DFT results

Within hybrid DFT (HSE06), the NiTeO<sub>4</sub>(110) surface [Imma] (t<sub>film</sub> = 8.5 Å) (remark: not the ground state) is found to have a theoretical band gap E<sub>g</sub> of 1.82 eV.